First-principles data

When acetic acid adsorbed on α-cristobalite SiO2(101) with 4.9 Si-CH3 per nm² (adsorbed as the whole molecule, 0.61 per square nanometre) is calculated with r²SCAN+rVV10, the deformation energy of the surface is 0.03 eV, the deformation energy of the adsorbate is 0.01 eV, the interaction energy of the deformed adsorbate and surface is -0.54 eV and the nonlocal dispersion term of the adsorption energy is -0.19 eV.